formula	space group	method	result
GeO8SiW2	#82	r2SCAN	density 8.070 g/cm³; mean nearest-neighbor separation 1.832 Å; a 4.915 Å; c-axis length 10.16 Å
Ag11CuSn4	Fmm2	r2SCAN	E_form 0.04 eV per atom